With HSE06 on r2SCAN geometries, we obtain for a Ga atom (bonded to 4 O at 1.84 to 1.89 Å) in amorphous In-Ga-Zn-O (In:Ga:Zn = 2:2:1) (quenched sample no. 6, free of defects) (remark: such values missed their lab check; a learned potential made the glass) a quadrupole coupling C_Q of ⁷¹Ga of 16.9 MHz.
Calculations on a Zn atom (bonded to 4 O; 3.68 Å from the defect) at interstitial H (charge -1; as a hydroxyl; nearest metals In at 2.4 Å, Zn at 2.5 Å, Zn at 2.6 Å, Zn at 2.8 Å and Zn at 2.9 Å) in non-crystalline In-Zn oxide of metal composition In:Zn = 1:3 with DFT-r2SCAN (remark: not checked against measurements; a learned potential made the glass; it may ionize in a larger cell; metals trap two of the electrons, and in HSE06 such forms are almost never as stable as charge +1; includes a lasting rearrangement of the glass; without the cell's charged background, about 0.2 eV higher per unit of positive charge; with the core hole its sign may differ) yield an initial-state Zn 1s binding-energy shift (relative to its element's mean in the defect-free film) of 0.12 eV and an initial-state Zn 1s binding-energy shift (relative to the same atom without the defect) of 0.03 eV.
Calculations on B substituting for In in free-standing monolayer InSe with DFT-HSE06 (remark: such sites, shapes and spins missed their lab check) yield a net spin moment (charge +2) of 0.0 μB, a distance from the B atom to its nearest neighbour, Se (charge +2) of 1.97 Å, a Bader charge of the B atom (charge +2) of 0.92 e, a net spin moment (charge +1) of 1 μB, a distance from the B atom to its nearest neighbour, Se (charge +1) of 2.05 Å and a Bader charge of the B atom (charge +1) of 0.54 e.
Calculations on the reaction O(surface) + Cl2(g) → 2 Cl(surface) + 1/2 O2(g) on initially bare amorphous InGaZnO4, after replacing 3.4 O per nm² by 2 Cl each (1.16 nm² cell) with rev-vdW-DF2//r2SCAN+rVV10 (remark: not checked against measurements; a rebuilt layer, which a real surface needn't reach; one patch of a glass that a learned potential made) yield a mean reaction energy (from zero up to this coverage) of -1.58 eV.
Calculations on the 14 Ga atoms in amorphous In-Ga-Zn-O (In:Ga:Zn = 3:1:1) (quenched sample no. 3, free of defects) with DFT-r2SCAN (remark: such values missed their lab check; a learned potential made the glass) yield a mean size of the quadrupole coupling C_Q of ⁷¹Ga (over all) of 16.8 MHz and a mean size of the quadrupole coupling C_Q of ⁷¹Ga (over the 12 bonded to 4 O) of 17.3 MHz.
Calculations on the etch step (*Si)2(*SiCl)SiCl + HCl(g) → (*Si)2SiCl2 + *SiHCl (HCl breaking the Si-Si dimer bond; biaxially strained by -2%) on Si(100)-(2×1), with one Cl on each dimer atom (1.14 nm² cell) with HSE06-D3(BJ)//r2SCAN+rVV10 (remark: r2SCAN+rVV10 missed its lab check on barriers) yield an activation barrier (from the adsorbed state) of 1.96 eV, a transition-state energy (relative to the separated reactants) of 1.78 eV, a reverse barrier of 1.62 eV and an overall barrier (largest rise from any state to a later one) of 1.96 eV.
Calculations on an Al–vacancy defect pair (Al_{Hf}–V_{O}) in baddeleyite-type HfO₂ (charge state -1, at the O site coordinated by 4 Hf at 2.14–2.25 Å) with DFT-r2SCAN (remark: such values missed their lab check) yield an initial-state O 1s binding-energy shift from the perfect crystal (mean over 2 atoms 2.0 Å from the defect's centre) of -0.41 eV, an initial-state O 1s binding-energy shift from the perfect crystal (mean over 2 atoms 2.2 Å from the defect's centre) of -0.42 eV, an initial-state O 1s binding-energy shift from the perfect crystal (one atom 3.0 Å from the defect's centre, the lower in value of 2 sorts there) of -0.39 eV, an initial-state O 1s binding-energy shift from the perfect crystal (one atom 3.0 Å from the defect's centre, the higher in value of 2 sorts there) of -0.18 eV, an initial-state O 1s binding-energy shift from the perfect crystal (one atom 3.1 Å from the defect's centre) of -0.23 eV and an initial-state O 1s binding-energy shift from the perfect crystal (one atom 3.3 Å from the defect's centre) of -0.83 eV.
Calculations on the initial uptake of bis(ethylcyclopentadienyl)ruthenium after the inhibitor diethyl sulfide (100 Pa; a full layer wherever it stays) on adsorbate-free Ru(0001) against non-crystalline Si₃N₄ with 4.3 NH₂ and 4.3 NH per square nanometre (partial pressure of the precursor: 10 Pa) with transition-state theory on optB88-vdW//r2SCAN+rVV10 (no better than guessing on published processes) (remark: r2SCAN+rVV10 missed its lab check on sticking probabilities; first steps on ideal surfaces, not a film's selectivity; one patch of a glass that a learned potential made; the slab has a lower form; this approach missed its lab check on selectivity; uptake on Ru(0001) is rough; uptake on Si3N4 is rough) yield a log10 of the uptake rate on Ru(0001) over that on Si3N4 (150 °C) of 12.0, a log10 of the uptake rate on Ru(0001) over that on Si3N4 (250 °C) of 9.6 and a log10 of the uptake rate on Ru(0001) over that on Si3N4 (350 °C) of 8.1.
With DFT-r2SCAN, we obtain for the antiphase boundary on (110) in ZnTe (space group F-43m) (after sliding sideways from the ideal structure, under 2% tensile biaxial strain in the plane, repeated every 30 Å) (remark: not checked against measurements) a calculated band gap without the fault of 1.523 eV.
With CCSD(T)//PBE0-D3(BJ), we obtain for the gas-phase reaction Ru(cod)(CO)3 → Ru(CO)3 + cod (cod: 1,5-cyclooctadiene) (remark: not checked against measurements) a reaction enthalpy at 298 K of 256.5 kJ/mol.
With PBEsol ΔSCF on r2SCAN+rVV10 geometries, we obtain for a surface Ru atom (bonded to H and 9 Ru, and to O of the adsorbate; level with the adsorbate-free surface's top heavy atom) beside intact adsorbed O3 on Ru(0001) with one fcc-bound H atom per top-layer Ru atom (areal coverage of 0.99 per square nanometer) (remark: at best metastable, as a reacted form is lower; a bond of the surface opens) a core-level Ru 3d5/2 binding energy (from the Fermi level, calibrated to one measured line) of 280.08 eV and a core-level Ru 3d5/2 binding-energy shift (relative to the substrate's own line) of 0.08 eV.
Calculations on Mo(NMe2)4 adsorbed on dried amorphous SiO2, with strained, exposed Si and 1.4 free OH per nm² (coverage 0.69 per nm², reacted: split into MoC6H18N3 (on O) and C2H6N (on Si), 1 Mo-N bond opened) with RPBE-D3//r2SCAN+rVV10 (remark: the same calculation in r2SCAN+rVV10 missed its lab check; one small patch, and a learned potential made the glass; the surface is metastable, as it has a lower form; other products may be lower) yield a reactive adsorption energy from the gas (negative if exothermic) of -2.17 eV.